DFT results

Task: estimate the rVV10 result for a 2D slab of ClErS (Pmmn) (2 layers) (remark: doubtful: the run may have ended in a false, metastable or unconverged electronic or spin state).
Answer: work function 6.69 eV

Q: What does HSE06 give for In2Al2AsSb3 (P1)?
A: The lattice constant a is 14.66 Å, the lattice constant b is 4.399 Å, the lattice constant c is 7.639 Å, the density is 4.958 g/cm³, the mean distance to the nearest neighbour is 2.630 Å and the β of the conventional cell is 100.1 °.

Task: estimate the HSE06 result for a neutral tin antisite on the germanium site in a sheet of F$_8$Ge$_2$Sn (33-atom cell).
Answer: height between the outermost atoms 2.936 Å, mean outward shift of the defect site's first shell of neighbours 0.021 Å and largest shift of a host atom 0.161 Å

Q: What does r2SCAN give for AlNb$_2$PtW$_4$ (Pm)?
A: The density of states within about 0.4 eV of the Fermi level is 0.904 states/eV per atom and the energy of mixing from W6PtAl and Nb6PtAl in the Pm-3 structure is 26.53 meV/atom.